amorphous SiO2 with an OH coverage of 4.1 nm⁻², etch step (*O)SiF3 + HF(g) → *OH + SiF4(g) (HF breaking the last Si-O back bond, with a neighbouring group of the surface as the proton's relay; once the site has reacted with 2 HF), at a site where one Si atom starts bonded to F at 1.56, F at 1.57, F at 1.57, O at 1.60 Å, 1.45 nm² cell / RPBE//r²SCAN+rVV10 (remark: r2SCAN+rVV10 missed its lab check on barriers; a lower path may exist; one patch of a glass that a learned potential made; one site of one small amorphous model; the surface is metastable, as it has a lower form) / activation energy from the adsorbed state 0.99 eV / TS energy relative to separated reactants 0.76 eV / reverse reaction barrier with the products still adsorbed 0.99 eV
adsorbed SiBrCl2 on Si–Ti-terminated C54-TiSi2(131) (lattice constants ordered a < b < c) / RPBE//rev-vdW-DF2 (remark: the same calculation in rev-vdW-DF2 missed its lab check) / ΔE_form (ref. HCl(g), SiH4(g), HBr(g), H2(g)) -3.24 eV
pristine W(110), C atom (in C6H5S; bonded to 2 C and S, and to W of the surface) of reacted PhSH (split into C6H5S (on W) and H (on W)), coverage 0.88 per nm² / RPBE ΔSCF on r²SCAN+rVV10 geometries (remark: not checked against measurements; other products may be lower) / core-level C 1s binding-energy shift (relative to C bonded to 2 C and S in gaseous PhSH, after adding the adsorbate-free surface's work function) -1.96 eV
bond scission in cyclo[C(CH(CH3)2)CH2CH2C(CH3)CHCH]* that forms cyclo[C(CH(CH3)2)CHCH2C(CH3)CHCH]* and an adatom of H on Ru(0001) / RPBE//rev-vdW-DF2 (remark: not checked against measurements) / reaction energy E_rxn, non-interacting separate adsorbates -0.68 eV
gaseous AlCl2(NC4H8), NC4H8: pyrrolidino / PBE0-D3(BJ) / Al-Cl bond length (central atom to ligand) 2.084 Å / Al-N bond length (central atom to ligand) 1.746 Å / partial charge on the central Al from IAO population analysis 1.08 e / QTAIM charge on the central Al 2.41 e
NbNiAs2 (Pnma, orthorhombic), r2SCAN structure, axes b < a < c / r²SCAN+SOC + Boltzmann transport with a constant mean free path (remark: not checked against measurements) / transverse Lorentz-force magnetoresistance Δρ/ρ (mean over three axes, B × MFP = 100 T nm) 3.2 % / transverse Lorentz-force magnetoresistance Δρ/ρ (mean over three axes, B × MFP = 1000 T nm) 77 % / longitudinal orbital MR (three-axis average, field × mean free path = 100 T nm) 0.87 % / longitudinal orbital MR (three-axis average, field × mean free path = 1000 T nm) 17 %
indium gallium zinc oxide (ZnInGaO4) (R3m, rhombohedral), Na_Zn, ordered model, charge -1, no free-carrier scattering, 1e20 defects/cm³ / HSE06 (partly with r²SCAN force constants) + T-matrix and Boltzmann transport (remark: the same calculation in r2SCAN missed its lab check on dopants that give free carriers; the change in the bonds probably reaches beyond the atoms calculated; the real, disordered material conducts heat much less well) / average phonon-defect scattering rate at 0.5 THz due to the mass difference only 0.0020 ns⁻¹ / average phonon-defect scattering rate at 1 THz due to the mass difference only 0.032 ns⁻¹ / average phonon-defect scattering rate at 1.5 THz due to the mass difference only 0.16 ns⁻¹ / average phonon-defect scattering rate at 2 THz due to the mass difference only 0.55 ns⁻¹ / average phonon-defect scattering rate at 3 THz due to the mass difference only 6.1 ns⁻¹ / average phonon-defect scattering rate at 4 THz due to the mass difference only 19 ns⁻¹
zincblende gallium phosphide, B_Ga, neutral / r²SCAN / shortest B–P distance around B (×4) 2.07 Å / B–P stretching force constant for the 4 nearest P neighbors 4.5 eV/Å²
bixbyite indium oxide (Ia-3, cubic), nearest-neighbor V_O–Mg_In pair, charge +2, spin 1/2, on the In site with 6 O at a mean 2.19 Å, about C1 symmetry, nucleus: In with 6 O at 2.17 to 2.19 Å, 3.68 Å from the atom with the most spin / r²SCAN on HSE06 geometries (remark: the isotropic part lacks core polarization) / A_iso(¹¹⁵In) -54.3 MHz / ¹¹⁵In anisotropic HF coupling A_aniso (A∥ = A_iso + 2A_aniso) -1.14 MHz
In-Zn-O in the amorphous phase (In:Zn at. ratio 1:3), Zn atom (bonded to 4 O; 2.39 Å from the defect) at interstitial H (charge +1; as a hydroxyl; nearest metals Zn at 2.4 Å, Zn at 2.4 Å, Zn at 2.5 Å, Zn at 2.9 Å and Zn at 2.9 Å) / r²SCAN (remark: such values missed their lab check; a learned potential made the glass) / ⁶⁷Zn NMR quadrupolar coupling parameter C_Q -19.3 MHz / EFG tensor asymmetry 0.55
bare Mo(110), inhibitor layer of diethyl disulfide (bound by Et2S2 → 2 C2H5S*), 1.54 nm² cell / RPBE//r²SCAN+rVV10 (remark: r2SCAN+rVV10 missed its lab check on layers' densities and losses) / reaction energy per newly adsorbed molecule as the surface density rises from 0 to 0.7 molecules/nm² -3.93 eV / reaction energy per newly adsorbed molecule as the surface density rises from 0.7 to 1.3 molecules/nm² -3.74 eV / reaction energy per newly adsorbed molecule as the surface density rises from 1.3 to 2 molecules/nm² -3.10 eV / reaction energy per newly adsorbed molecule as the surface density rises from 2 to 2.6 molecules/nm² -1.80 eV / reaction energy per newly adsorbed molecule as the surface density rises from 2.6 to 3.3 molecules/nm² -0.28 eV
gas-phase dissociative electron attachment e⁻ + SiF3(OiPr) → SiF3 + OiPr⁻ / PBE0-D3(BJ)//ωB97X-D3(BJ) (remark: not checked against measurements) / minimum energy thermochemically required for the reaction at 0 K 3.56 eV
Ta-site Au in amorphous Ru50Ta50, mean over sites / PBEsol on r²SCAN geometries (remark: the same calculation in r2SCAN missed its lab check; a learned potential made the glass; only 2 sites gave a value; sites were chosen for an easy hop of the host's atom) / vacancy-hop activation energy relative to Ta self-diffusion (migration barrier difference minus binding energy) -0.06 eV
amorphous In-Ga-Zn oxide (In:Ga:Zn = 1:1:4), Zn atom (bonded to 3 O; 3.81 Å from the defect) at an O vacancy (charge 0; the missing O was bonded to 1 In, 1 Ga and 1 Zn; nearest metals Ga at 1.4 Å, In at 1.8 Å, Zn at 2.5 Å, In at 3.5 Å and In at 3.5 Å) / r²SCAN (remark: such values missed their lab check; a learned potential made the glass) / ⁶⁷Zn NMR quadrupolar coupling parameter C_Q 53.7 MHz / EFG tensor asymmetry 0.29
NH3 on an unpassivated Ge(100) wafer surface, p(2×2) with buckled dimers, coverage 0.78 per nm², intact / ωB97M-V//r²SCAN+rVV10 (remark: the same calculation in r2SCAN+rVV10 missed its lab check) / electronic adsorption energy ΔE_ads, exothermic negative -1.27 eV
an isolated pair of neutral Li and Xe atoms, lowest electronic state found, head-on collision, by centre-of-mass energy / scalar-relativistic LDA (remark: not checked against measurements) / apsis of the collision at 1 eV 2.075 Å / apsis of the collision at 3 eV 1.786 Å / apsis of the collision at 10 eV 1.452 Å / apsis of the collision at 30 eV 1.124 Å / apsis of the collision at 100 eV 0.790 Å / apsis of the collision at 300 eV 0.553 Å
polar orthorhombic ZrO2 (space group 29) with a cation-site Ge fraction of 6.25%, clamped to the polar phase's (111) plane at +1% biaxial strain, in its own lowest orientation, one quasi-random Zr30Ge2O64 cell / r²SCAN+rVV10 / CN_eff(Ge) 5.5 / mean bond distance of Ge to its bonded neighbours 1.917 Å / CN_eff(Zr) 6.4 / mean bond distance of Zr to its bonded neighbours 2.136 Å / CN_eff(O) 3.2 / mean bond distance of O to its bonded neighbours 2.116 Å
unmodified HfO2(-111) in the monoclinic phase, ordered monolayer of the phosphonic acid C2H7O3P (R-PO(OH)2 → RPO3H* + H*, R = ethyl, H* on a surface anion), 4.58 molecules per nm², 2 per cell / rev-vdW-DF2 (remark: this kind of calculation missed its lab check; a proton has passed between the heads, so the equation gives their average form) / SAM thickness (uncoated surface's top atom to molecules' top atom, H atoms excluded) 4.8 Å
near-interfacial nitrogen vacancy in the Si4O5N2/Si(001) system, 3.0 Å into the amorphous Si4O5N2 from interface 2, at a site bonded to 3 Si / HISS (remark: one site in one model; shallow levels aren't counted; the defect moves or rebonds away from this site) / preferred charge state for a Fermi level at the Si valence-band edge 1 e / q at EF = E_CBM of Si -1 e
gas-phase EI fragmentation pathway LaFCl2 + e⁻ → LaCl2 + F⁺ + 2e⁻ / CCSD(T)//ωB97X-D3(BJ) (remark: not checked against measurements) / minimum energy thermochemically required for the reaction at 0 K 24.13 eV
In-Ga-O in the amorphous phase (In:Ga at. ratio 2:1), Ga atom (bonded to 4 O at 1.82 to 1.95 Å), defect-free, quenched sample 2 / r²SCAN (remark: such values missed their lab check; a learned potential made the glass) / C_Q(⁷¹Ga) 25.5 MHz / EFG tensor asymmetry 0.25
β-silicon carbide, N_i, with the pure elements as reservoirs / rev-vdW-DF2 with HSE06 band edges (remark: a lower state may be missing; not checked against measurements) / energy of defect formation with the Fermi level at the gap centre 4.29 eV / preferred defect charge q with the electron chemical potential at mid-gap 1 e
a-SiCN:H with 39 at.% H (modeled as Si36N22C28H54), reaction Si-H + H2S → Si-SH + H2 of one molecule with one Si-H bond, at one 1.49 Å bond picked as typical, with the attacked Si bonded to H at 1.49, N at 1.74, N at 1.75 and C at 1.88 Å, and the leaving H to 1 Si / transition-state theory on r²SCAN+rVV10 (remark: not checked against measurements; the glass is a bond-switching model; no tunnelling or back reaction) / log10 prefactor (s⁻¹, incl. ZPE term, 900 °C) 13.5
reaction Rh(Me-amd)(CO)* → Rh(Me-amd)* + CO* on Si-terminated MnP-type RhSi(011) (axes b < a < c), Me-amd: N,N'-dimethylacetamidinate / r²SCAN+rVV10//rev-vdW-DF2 (remark: this method puts whole depositions too far uphill) / reaction energy E_rxn, non-interacting separate adsorbates 0.67 eV